Simulation summary

defect chalcopyrite HgAl₂Se₄ (I4̄, no. 82), (100) face by HSE06, with the vacuum from r2SCAN+rVV10 => HSE06 ionization potential of the most stable surface 7.09 eV, electron affinity (EA) from the HSE06 hybrid functional 4.53 eV